Simulation summary

1. rutile germanium(IV) oxide (P4$_2$/mnm, No. 136), $\mathrm{V_{Ge}}$-$\mathrm{Si_{Ge}}$ pair, charge -2, spin 1, about C1 symmetry, nucleus: Si with 6 O at 1.76 to 1.81 Å, part of the defect, 5.4 Å from the atom with the most spin: HSE06 (remark: the isotropic part lacks core polarization) ²⁹Si isotropic hyperfine coupling constant 12.4 MHz, b(²⁹Si) (A∥ = a + 2b) -0.42 MHz
2. zinc blende Si$_{0.5}$Ge$_{0.5}$, point defect $\mathrm{Cr_{i}}$, an ordered alloy, charge +1, spin 5/2, about Td symmetry, nucleus: Si with 4 Ge at 2.39 to 2.47 Å and 1 Cr at 2.51 Å, 2.51 Å from the atom with the most spin, mean of 4 alike: PBEsol on HSE06 geometries (remark: the isotropic part lacks core polarization) ²⁹Si isotropic hyperfine coupling constant 5.05 MHz, b(²⁹Si) (A∥ = a + 2b) 0.82 MHz
3. sinoite (disilicon dinitride oxide), $\mathrm{P_{Si}}$-$\mathrm{C_{N}}$ pair, charge +1, spin 1/2, about C1 symmetry, nucleus: Si with 1 O at 1.62 Å, 2 N at 1.71 to 1.72 Å and 1 C at 1.83 Å, 1.83 Å from the atom with the most spin, mean of 2 alike: PBEsol on HSE06 geometries (remark: the isotropic part lacks core polarization) ²⁹Si isotropic hyperfine coupling constant 27.2 MHz, b(²⁹Si) (A∥ = a + 2b) 0.60 MHz
4. 3C-SiC (F-43m), Fe on Si's site, 3C polytype, charge -1, spin 5/2, about Td symmetry, nucleus: Si with 4 C at 1.88 to 1.89 Å, 4.35 Å from the atom with the most spin, mean of 6 alike: r²SCAN on HSE06 geometries (remark: the isotropic part lacks core polarization) ²⁹Si isotropic hyperfine coupling constant -0.17 MHz, b(²⁹Si) (A∥ = a + 2b) -0.17 MHz
5. alpha-quartz SiO2 (P3221), Hf on Si's site next to N on O's site, charge +2, spin 1/2, about C1 symmetry, nucleus: Si with 4 O at 1.58 to 1.74 Å, 2.74 Å from the atom with the most spin: HSE06 (remark: the isotropic part lacks core polarization) ²⁹Si isotropic hyperfine coupling constant 6.27 MHz, b(²⁹Si) (A∥ = a + 2b) -1.11 MHz
6. HfSiO$_4$ (hafnium(IV) silicate) (I4$_1$/amd, No. 141), $\mathrm{V_{Si}}$-$\mathrm{P_{Si}}$ pair, charge 0, spin 1/2, about C1 symmetry, nucleus: Si with 4 O at 1.62 to 1.63 Å, 2.9 Å from the atom with the most spin: PBEsol on HSE06 geometries (remark: the isotropic part lacks core polarization) ²⁹Si isotropic hyperfine coupling constant -0.07 MHz, b(²⁹Si) (A∥ = a + 2b) -0.47 MHz
7. c-elemental silicon, $\mathrm{Li_{i}}$-$\mathrm{Pt_{Si}}$ pair, charge 0, spin 1/2, about C1 symmetry, nucleus: Si with 1 Pt at 2.35 Å, 3 Si at 2.35 to 2.39 Å and 1 Li at 2.66 Å, 2.35 Å from the atom with the most spin: r²SCAN on HSE06 geometries (remark: the ground state is unsure; the isotropic part lacks core polarization) ²⁹Si isotropic hyperfine coupling constant -69.1 MHz, b(²⁹Si) (A∥ = a + 2b) -14.7 MHz
8. beta-trisilicon tetranitride, $\mathrm{Ge_{Si}}$-$\mathrm{C_{Si}}$ pair, charge +1, spin 1/2, about C1 symmetry, nucleus: Si with 4 N at 1.72 to 1.74 Å, 3.34 Å from the atom with the most spin: PBEsol on HSE06 geometries (remark: the isotropic part lacks core polarization) ²⁹Si isotropic hyperfine coupling constant 4.04 MHz, b(²⁹Si) (A∥ = a + 2b) -0.56 MHz
9. ZrSiO4 (I41/amd), F on O's site next to Y on Zr's site, charge +1, spin 1/2, about C1 symmetry, nucleus: Si with 4 O at 1.62 to 1.66 Å, 3.03 Å from the atom with the most spin: PBEsol on HSE06 geometries (remark: the isotropic part lacks core polarization) ²⁹Si isotropic hyperfine coupling constant 9.60 MHz, b(²⁹Si) (A∥ = a + 2b) -0.37 MHz
10. theta-Al2O3 (C2/m), Si on Al's site, charge 0, spin 1/2, on the Al site with 4 O at a mean 1.77 Å, about C1 symmetry, nucleus: Si with 4 O at 1.69 to 1.75 Å, part of the defect and with the most spin: HSE06 (remark: this charge is never the stable one; the isotropic part lacks core polarization) ²⁹Si isotropic hyperfine coupling constant -632 MHz, b(²⁹Si) (A∥ = a + 2b) -35.5 MHz